Computed values

crystal  space group  system  theory  remark  result
Co2CaO4  Pnma  O self-interstitial, in the growth that favours it most  r²SCAN with HSE06 band edges  further charges may be stable  defect formation energy E^f for a mid-gap Fermi level 3.70 eV
Ba3Bi2P4O16  C2/c  (100) facet, terminated by Ba over O  DFT (r2SCAN)  -  tensile surface stress τ averaged over in-plane directions -0.6 N/m
Ag10Si3S11  P-1  substitutional N on the S site, site 2i at 0.48 0.4 0.43  r²SCAN with HSE06 band edges  -  number of singly occupied orbitals in the 0 charge state 1; number of singly occupied orbitals in the -1 charge state 0.00
GaSrH5  Pnma  (001) facet, terminated by H (out of GaH3) over GaH2 (out of GaH3) and 2 H, from the bulk band edges  DFT (r2SCAN)  -  ionization energy 6.3 eV
hexagonal boron nitride  -  complex formed by substitutional C on the B site and substitutional C on the N site  hybrid DFT (HSE06)  -  (+/0) defect level above the top of the valence band 0.57 eV; (+/0) defect level below the bottom of the conduction band 4.98 eV; (0/-) defect level above the top of the valence band 5.33 eV; (0/-) defect level below the bottom of the conduction band 0.22 eV
scandium vanadate  Cmcm  vanadium vacancy  r²SCAN with HSE06 band edges  further charges may be stable  FWHM at room temperature of the luminescence from hole capture by a centre of charge -1 0.72 eV
HfCu4Te4  I-42m  (101) facet, terminated by a half layer of Cu over Te  r²SCAN+rVV10  -  surface energy γ 0.6 J m⁻²
orthorhombic bismuth ferrite  -  (010) facet, terminated by a half layer of BiO over O, from the bulk band edges  r²SCAN+U  -  CBM depth below vacuum 3.1 eV
L12 TaIr3  Pm-3m  (100) surface, ending in half a plane of Ir over TaIr  DFT (r2SCAN)  -  tensile surface stress τ averaged over in-plane directions 2.5 N/m
spinel zinc indate  Fd-3m  antisite Zn on the In sublattice  r²SCAN with HSE06 band edges  -  (0/-) defect level above the top of the valence band 1.29 eV; (0/-) defect level below the bottom of the conduction band 1.66 eV
Ba2Bi3  Immm  (101) surface, ending in Bi over Ba and, on the other side, ending in Ba over 2 Bi  r²SCAN+rVV10  -  surface energy averaged over both terminations 0.54 J m⁻²; isotropic part of the mean tensile surface stress 0.4 N/m
SrCaC2O6  Pmc2_1  substitutional Li on the Ca site  r²SCAN with HSE06 band edges  further charges may be stable  zero-phonon energy for electron capture at a centre of charge 0 4.95 eV; lattice relaxation energy for electron capture by the 0 charge state 1.22 eV; average phonon energy for electron capture in charge state 0 70 meV; HR factor S, lower limit (e⁻ capture, charge state 0) 17.6; classical barrier for nonradiative electron capture in the 0 charge state 2.83 eV; Eem (radiative e⁻ capture, initial charge 0) 3.72 eV
PrLiO2  P2_1/c  H interstitial defect  r²SCAN with HSE06 band edges  4f levels left out  (+/-) defect level above the top of the valence band 3.26 eV; (+/-) defect level below the bottom of the conduction band 1.70 eV
Sr3B6O11F2  P2_1  substitutional Cl on the O site, site 2a at 0.05 0.48 0.45  r²SCAN with HSE06 band edges  -  ZPL position for hole capture by a center of charge -1 4.30 eV; dFC (hole capture, initial charge state -1) 2.23 eV; mean phonon energy of the q → q + 1 hole-capture transition with q = -1 94 meV; Huang–Rhys factor (lower bound) for hole capture in the -1 charge state 23.9; crossing-point barrier for nonradiative multiphonon hole capture by the center in charge state -1 0.48 eV; PL peak position for radiative hole capture by the -1 charge state 2.06 eV
rhombohedral Al4C3  R-3m  Si on Al's site, site 6c at 0 0 0.13  r²SCAN with HSE06 band edges  further charges may be stable  (+/0) defect level above the top of the valence band 2.14 eV; (+/0) defect level below the bottom of the conduction band 0.02 eV
BaCa14Mg  Amm2  (100) surface, ending in Ca over 2 Ca, Ca and BaCa2Mg and, on the other side, ending in 4 Ca over Ca  DFT (r2SCAN)  -  surface energy averaged over both terminations 0.45 J m⁻²; isotropic part of the mean tensile surface stress 0.0 N/m